Calculated properties

| formula | space group | functional | frontier d-band width W [eV] | largest hopping integral in the frontier d bands [eV] | on-site energy spread within the frontier d manifold [eV] |
|---|---|---|---|---|---|
| LiLa2FeO6 | R-3 | DFT-PBEsol | 0.91 | 0.081 | 0.00 |